| crystal | symmetry | method | average volume per atom [Å³ per atom] |
|---|---|---|---|
| Bi<sub>4</sub>Sb<sub>4</sub>S<sub>6</sub>TeSe<sub>5</sub> | Pm | MACE-MPA-0+D3(BJ) (machine-learned potential) | 26.5 |